Computed values

the gas-phase dissociative ionization e⁻ + InCl3(PMe3) → InCl2(PMe3)⁺ + Cl + 2 e⁻; PBE0-D3(BJ)//ωB97X-D3(BJ) (remark: not checked against measurements); thermodynamic threshold energy at 0 K: 10.28 eV
amorphous oxide of Ga and Zn in the atomic ratio 5:1, O atom (bonded to 1 Ga and 2 Zn; to 1 Ga and 3 Zn without the defect; 3.02 Å from the defect) at an O vacancy holding one H (charge +1; as H on metal; the missing O was bonded to 2 Ga and 2 Zn; nearest metals Ga at 1.9 Å, Zn at 2.0 Å, Zn at 2.3 Å, Ga at 2.4 Å and Ga at 3.2 Å); r²SCAN (remark: such values missed their lab check; a learned potential made the glass); oxygen-17 quadrupolar coupling C_Q: 4.48 MHz; asymmetry parameter η of the electric field gradient tensor: 0.61
gaseous MoCl(CO)4, name: tetracarbonylchloromolybdenum; binary-encounter-Bethe (BEB) theory on Hartree-Fock orbitals with an ωB97M-V threshold (remark: not checked against measurements; Hartree-Fock's electronic state may differ from DFT's); total EI cross section (10 eV): 0.198 Å²; total EI cross section (12 eV): 0.831 Å²; total EI cross section (15 eV): 2.37 Å²; total EI cross section (20 eV): 5.14 Å²; total EI cross section (30 eV): 10.6 Å²; total EI cross section (50 eV): 15.7 Å²
a-SiO2 with an OH site density of 4.1 sites/nm², reaction O-H* + MoO2Cl2 → O-MoO2Cl* + HCl at a full inhibitor layer of butanoic acid (bound by nPrCOOH + OH* → C4H7O2* + H2O; 3.4 per nm²), 1.45 nm² supercell; rev-vdW-DF2//r2SCAN+rVV10 (remark: not checked against measurements; one patch of a glass that a learned potential made; the slab has a lower form); energy of the adsorbed products relative to the separated reactants: 0.92 eV
atomic P adlayer on Al/Ir-terminated IrAl(110), surface cell area 1.02 nm²; optB88-vdW//rev-vdW-DF2 (remark: not checked against measurements); mean reaction energy per adsorbate for forming the adlayer from PH3(g) and H2(g), at 13.7 nm⁻²: -0.63 eV; mean reaction energy per adsorbate for forming the adlayer from PH3(g) and H2(g), at 15.6 nm⁻²: -0.55 eV
ionization of [Cu(C3H2O4)(H2O)3] in water to its conjugate base [Cu(C3H2O4)(OH)(H2O)2]⁻ and H⁺, ligand, in any protonation state: malonate; ωB97M-V/SMD//B3LYP-D4 with no outer waters and a literature proton hydration energy (remark: this method missed its lab check; the method's mean absolute error on like measurements is 4.1 log units); acid dissociation constant (pKa) at 25 °C: 7.2; ΔG° of reaction at 25 °C: 41.1 kJ/mol
an intermediate of the gas-phase ligand exchange GaF3 + BH3 → GaHF2 + BH2F, singlet, with both the old and the new bonds; PBE0-D3(BJ)//ωB97X-D3(BJ) (remark: not checked against measurements); relative enthalpy at 298 K (vs. separated reactants): -112.2 kJ/mol
unsupported slab model of β-Ga2O3(100) built from 6 cation layers of the C2/m crystal, indexed on a 12.2 × 3.0 × 5.8 Å cell, 2×1 cell, with 2 × (O replaced by 2 F) on each face per 35 Å² cell; r2SCAN+rVV10 (remark: not checked against measurements); γ_surf (mean of both faces, relative to the crystal and free HF and H2O at 0 K): 0.32 J/m2; energy relative to the bulk β (C2/m) phase and free HF and H2O at 0 K: 58.5 meV per cation; reaction energy relative to the bare film per O replaced by 2 F, consuming HF and releasing H2O (negative if favorable): -0.629 eV; abs(E_vac(top face) − E_vac(bottom face)): 0.00 eV; IP − IP_bare (each from the bulk valence band edge and averaged over both faces): 2.03 eV
melt-quenched amorphous InGaZnO4 (quench rate 3 K/ps), Ga atom (bonded to 4 O at 1.79 to 1.90 Å), sample 3, generated by quenching, no defect introduced; HSE06 on r2SCAN geometries (remark: such values missed their lab check; a learned potential made the glass); nuclear quadrupole coupling constant C_Q of ⁷¹Ga: 13.8 MHz
amorphous AlOF, reaction AlBr* + F* + HBr(g) → AlBr2* + HF(g) at a top Al atom (originally bonded to 4 F and 2 O), in a rebuilt form of the surface, 1.39 nm² cell; RPBE//r2SCAN+rVV10 (remark: not checked against measurements; a state may be metastable; one site of one small amorphous model); ΔE of ligand uptake: 0.70 eV
glassy In2O3, In atom (bonded to 5 O at 2.06 to 2.23 Å), sample 3, generated by quenching, no defect introduced; HSE06 on r2SCAN geometries (remark: such values missed their lab check, which had only other elements; a learned potential made the glass); C_Q(¹¹⁵In): 336 MHz
interstitial O in amorphous In-Ga-Zn-O with an In:Ga:Zn atomic ratio of 3:1:1, at a site where it rests at charge 0 as a peroxide ion, with O bonded to Ga at 1.95 Å, Zn at 2.14 Å, In at 2.30 Å, and O bonded to Zn at 2.09 Å, In at 2.26 Å, In at 2.43 Å; HSE06 (remark: a learned potential made the glass; not checked against measurements, and a related check on crystals missed; the RPA puts such levels lower in energy; one site in one model; includes a lasting rearrangement of the glass); transition level (0/2−) below Ec: 0.79 eV